Calculated properties

Cu<sub>2</sub>Pd in I4/mmm, No. 139, (001) surface plane, film thickness 8.9 Å / DFT-PBEsol / surface energy: 1.96 J/m2
Ba4Si2Te7S in Pm / DFT-PBEsol / electron effective mass: 0.47 m_e
ordered Zr<sub>2</sub>Se<sub>0.25</sub>S<sub>0.75</sub> in Imm2, No. 44 / DFT-r2SCAN / energy of mixing from Zr2S and Zr2Se in the P63/mmc structure: 6.296 meV/atom
Sc2Ir3Rh3B4 in P2/m, Ru substituting for Ir (site 1 of 2), 1 in 6 / r²SCAN+rVV10 (remark: doubtful) / net spin moment of the cell: 0.958 μB